First-principles data

CaB₂SnO₆ (R3̄), external pressure of 3 GPa | PBEsol+D3(BJ) | calculated Eg (direct) 4.181 eV